Crystal	Symmetry	Theory	Result
CoHfTiO5	Cmc21	DFT (PBE)	largest site-resolved magnetic moment 2.38 μ_B; saturation magnetisation μ_0M_s 0.00 T; min(E$_{non}$-FM) − E$_{FM}$ -33.6 meV per magnetic atom
monoclinic Li$_{5}$SbS$_{4}$	P2$_{1}$/m	r2SCAN meta-GGA	formation energy from the elements -1.20 eV per atom
orthorhombic LiEuCl$_{3}$ (lithium europium chloride)	Pnma	r2SCAN meta-GGA	V/N 21.7 Å^3/atom
cubic KBH4	F-43m	DFT (PBE)	net magnetization 0.00 μB per atom